Computed values

## zinc-blende GaP (F-43m), Mg on Ga's site, charge -1
r²SCAN results
distance from Mg to P (the 4 nearest P): 2.46 Å
stretching force constant between Mg and P (the 4 nearest P): 5.6 eV/Å²